DFT results

| Formula | Symmetry | System | Theory | Remark | Smallest-magnitude principal value of the ¹⁴N hyperfine tensor [MHz] | Nitrogen-14 hyperfine interaction tensor eigenvalue with the middle absolute value [MHz] | A(¹⁴N) principal value (largest in magnitude) [MHz] | Core contribution to A_iso(¹⁴N) [MHz] |
|---|---|---|---|---|---|---|---|---|
| wurtzite gallium(III) nitride | No. 186 | lithium–iron complex (Li_i–Fe_Ga), charge +1, spin 5/2, about Cs symmetry, nucleus: N with 3 Ga at 1.94 to 1.95 Å and 1 Fe at 1.97 Å, 1.97 Å from the atom with the most spin | HSE | - | 4.16 | 4.16 | 7.04 | -1.53 |
| hafnium zirconate (HfZrO4) | No. 7 | yttrium–nitrogen complex (Y_Hf–N_O), polar orthorhombic phase, Hf and Zr in alternate (001) planes, charge +3, spin 1/2, on the O site with 2 Hf and 1 Zr at a mean 2.11 Å, about C1 symmetry, nucleus: N with 2 O at 1.33 to 1.35 Å, 2 Zr at 2.26 to 2.74 Å and 1 Y at 2.34 Å, part of the defect and with the most spin | HSE | - | -2.85 | -4.46 | 98.7 | -33.5 |
| wurtzite aluminium nitride | No. 186 | vacancy–yttrium complex (Va_N–Y_Al), charge 0, spin 1/2, about Cs symmetry, nucleus: N with 4 Al at 1.87 to 1.90 Å, 3.68 Å from the atom with the most spin, mean of 2 alike | HSE | - | 14.5 | 14.6 | 20.2 | -1.54 |
| beta-trisilicon tetranitride | No. 176 | iridium interstitial (Ir_i), charge -2, spin 1/2, about C3h symmetry, nucleus: N with 3 Si at 1.73 to 1.75 Å, 5.42 Å from the atom with the most spin, mean of 6 alike | HSE | this charge is never the stable one | 0.70 | 0.72 | 1.00 | -0.05 |
| h-boron nitride | - | silicon–beryllium complex (Si_B–Be_B), at the measured lattice, charge -1, spin 1/2, about C1 symmetry, nucleus: N with 1 B at 1.40 Å, 1 Be at 1.57 Å and 1 Si at 1.66 Å, 1.66 Å from the atom with the most spin | HSE | this charge is never the stable one | 6.40 | 6.82 | 22.7 | -5.01 |